Cs3K2AgSb2 in No. 166, (0001) plane strained biaxially by -3% by OFR2 -> calculated band gap 1.58 eV
AgGa3As2S2 in No. 115, lattice fixed to that of AgGa3As2Se2 by DFT-HSE06 -> calculated band gap 0.92 eV
MgCd4S5 in R3m, -2.4% biaxial strain in the (11-20) plane by PBE0 -> calculated band gap 3.01 eV
TiNbSi2 in No. 71, lattice fixed to that of TiVSi2 by DFT-HSE06 -> calculated band gap 0.00 eV